| Compound | Symmetry | Case | Functional | Remark | Result |
|---|---|---|---|---|---|
| breyite (CaSiO3) | P-1 | interstitial Si | HSE06 | - | ZPL energy for hole capture by the -1 charge state 4.84 eV; Franck-Condon shift dFC for capture of a hole by a center of charge -1 2.18 eV; peak photon energy emitted if hole capture by the -1 charge state is radiative 2.66 eV; photoluminescence linewidth at room temperature for recombination of a valence-band hole with the defect in charge state -1 0.88 eV |
| orthorhombic ordered Cd0.2Zn0.8Te0.8S0.2 | Imm2, no. 44 | Li_{Cd} | DD-RSH-CAM | - | (-/0) thermodynamic transition level above the valence band edge 0.05 eV; (-/0) thermodynamic transition level below the conduction band edge 2.38 eV |
| rhombohedral Cu3VTe3S | R3m, no. 160 | Mo_{V} | r²SCAN with HSE06 band edges | further charges may be stable | (0/+) thermodynamic transition level above the valence band edge 0.56 eV; (0/+) thermodynamic transition level below the conduction band edge 0.49 eV |
| orthorhombic CaPtGe2(0 0 1) surface | Cmcm, no. 63 | Ge-terminated, with CaPt2 beneath | r²SCAN | - | work function 4.2 eV |
| beta-moly disilicide | - | P_{Si} | HSE06 | - | (0/+) thermodynamic transition level above the valence band edge 0.54 eV; (0/+) thermodynamic transition level below the conduction band edge 0.00 eV |
| CaYCuTeSe2 | Cmcm | interstitial H, in the growth that favours it most | r²SCAN+rVV10 with HSE06 band edges | further charges may be stable | energy of formation for net charge +1 with the electron chemical potential at the VBM 1.30 eV; energy of formation for net charge 0 with the electron chemical potential at the VBM 2.11 eV; energy of formation for net charge -1 with the electron chemical potential at the VBM 2.83 eV |
| tetragonal ordered In0.5Al0.5N | I-42d, no. 122 | C_{N} | r²SCAN with HSE06 band edges | - | (-/0) thermodynamic transition level above the valence band edge 1.47 eV; (-/0) thermodynamic transition level below the conduction band edge 1.07 eV |
| triclinic RbC2N7O6(0 1 0) surface | P-1, no. 2 | O-terminated, with O and N beneath, from the bulk band edges | HSE06 | - | ionization potential 8.0 eV |